When a surface Al atom (bonded to 5 O, and to O of the adsorbate; 1.7 Å below the adsorbate-free surface's top heavy atom) beside intact adsorbed MeOH on hydroxylated α-Al2O3(1-102) surface with 4.1 terminal and 4.1 bridging OH groups per nm² (coverage 0.82 per nm²) is calculated with PBEsol ΔSCF on r²SCAN+rVV10 geometries (remark: its calibration, in a metal, may not carry over), the Al 2p3/2 binding energy (referenced to the vacuum level of the adsorbate-free surface, calibrated to one measured line) is 78.92 eV.
We ran HSE06 ΔSCF on r²SCAN+rVV10 geometries on an Al atom (in C2H6Al; bonded to 2 C, and to 2 O of the surface) of reacted AlMe3 (split into C2H6Al (on Ga and O) and CH3 (on Ga)) on bare β-Ga2O3(010) (coverage 0.73 per nm²) (remark: its lab check passed, but had no case like this; the surface is metastable, as it has a lower form; its calibration, in a metal, may not carry over; other products may be lower) and found that its Al 2p3/2 binding energy (referenced to the vacuum level of the adsorbate-free surface, calibrated to one measured line) is 80.08 eV.
We ran PBEsol ΔSCF on r²SCAN+rVV10 geometries on a surface Al atom (bonded to 6 Al, and to Cl of the adsorbate; 0.4 Å above the adsorbate-free surface's top heavy atom) beside reacted Si2Cl6 (split into Cl5Si2 (on Al) and Cl (on Al)) on bare Al(111) (coverage 0.91 per nm²) (remark: its lab check passed, but had no case like this; other products may be lower) and found that its BE(Al 2p3/2) relative to the Fermi edge with single-line experimental calibration is 73.04 eV and its aluminum 2p3/2 core-electron binding energy shift (ΔCEBE) from the same level in the substrate is 0.40 eV.